LDA gives Ni3Te2 [No. 11] a DOS near EF (about ±0.2 eV) of 0.908 states/eV per atom.